Computed values

The reaction Si-O + HF → Si-F + H-O of one molecule with one Si-O bond in amorphous SiO2 of low density (at one 1.62 Å bond picked for a low transition state, with the attacked Si bonded to 4 O, and the leaving O to 2 Si at an angle of 129° to the bond, in the product) was studied in r²SCAN+rVV10 (remark: the glass is a bond-switching model; the attacked bond doesn't fully break), where its distance from the attacked Si to the leaving O equals 1.91 Å, its distance from the attacked Si to the molecule's F equals 1.64 Å, its distance from the molecule's F to the transferred H equals 1.98 Å and its distance from the leaving O to the transferred H equals 0.98 Å.